First-principles data

Sc₅InN₆ [P2/m], In_Sc⁰ center (site 2 of 3), cell size N_atoms = 24; DFT-PBEsol; mean outward shift of the defect site's first shell of neighbours 0.057 Å; largest shift of a host atom 0.069 Å
Zr₃NbC₄ [R3̄m], Nb_Zr⁰ center (site 2 of 2), cell size N_atoms = 32; DFT-PBEsol; mean outward shift of the defect site's first shell of neighbours -0.051 Å; largest shift of a host atom 0.051 Å
2H-WSe₂, Va_W⁰ center, cell size N_atoms = 24; r²SCAN+rVV10; mean outward shift of the defect site's first shell of neighbours 0.011 Å; largest shift of a host atom 0.120 Å
ZrN [P6₃/mmc], Va_N⁰ center, cell size N_atoms = 36; DFT-PBEsol; mean outward shift of the defect site's first shell of neighbours 0.044 Å; largest shift of a host atom 0.082 Å
Ge₄SSeTe₂ [Pm], Te_Se⁰ center, cell size N_atoms = 32; rVV10; mean outward shift of the defect site's first shell of neighbours 0.147 Å; largest shift of a host atom 0.168 Å
Mg₃In₂SiO₈ [P1], Va_In⁰ center (site 1 of 2), cell size N_atoms = 28; DFT-r2SCAN; mean outward shift of the defect site's first shell of neighbours 0.163 Å; largest shift of a host atom 0.280 Å
TaNbP₂ [Pc], Va_Ta⁰ center, cell size N_atoms = 32; DFT-PBEsol; mean outward shift of the defect site's first shell of neighbours -0.045 Å; largest shift of a host atom 0.077 Å
W4SeTe7 [P3m1], neutral Se-on-Te antisite (site 6 of 7), 36-atom cell; rVV10; mean outward shift of the defect site's first shell of neighbours -0.082 Å; largest shift of a host atom 0.083 Å
Zn₂SSe [P4̄m2], S_Se⁰ center, cell size N_atoms = 32; DFT-r2SCAN; mean outward shift of the defect site's first shell of neighbours -0.088 Å; largest shift of a host atom 0.088 Å
BaSrAl₂As₂ [Pm], Va_Ba⁰ center, cell size N_atoms = 24; DFT-PBEsol; mean outward shift of the defect site's first shell of neighbours -0.051 Å; largest shift of a host atom 0.225 Å
TaMoN₂ [P3m1], Mo_Ta⁰ center (site 1 of 2), cell size N_atoms = 32; DFT-PBEsol; mean outward shift of the defect site's first shell of neighbours 0.003 Å; largest shift of a host atom 0.037 Å
Ga₃AlO₆ [R3], Va_Ga⁰ center (site 3 of 3), cell size N_atoms = 40; DFT-PBEsol; mean outward shift of the defect site's first shell of neighbours 0.142 Å; largest shift of a host atom 0.286 Å
PbI₂ [P6₃mc], Va_I⁰ center (site 1 of 4), cell size N_atoms = 36; PBE+D3(BJ); mean outward shift of the defect site's first shell of neighbours -0.260 Å; largest shift of a host atom 0.268 Å
AsBrCr [R3m], neutral arsenic-on-bromine antisite (site 1 of 2), supercell of 24 atoms; DFT-PBEsol; mean outward shift of the defect site's first shell of neighbours -0.225 Å; largest shift of a host atom 0.228 Å
ZrTiS₄ [P3̄m1], Va_Zr⁰ center, cell size N_atoms = 24; PBE+D3(BJ); mean outward shift of the defect site's first shell of neighbours -0.043 Å; largest shift of a host atom 0.046 Å
Y2Sc3AlN6 [P3m1], neutral Y-on-Sc antisite (site 3 of 3), 36-atom cell; DFT (LDA); mean outward shift of the defect site's first shell of neighbours 0.078 Å; largest shift of a host atom 0.095 Å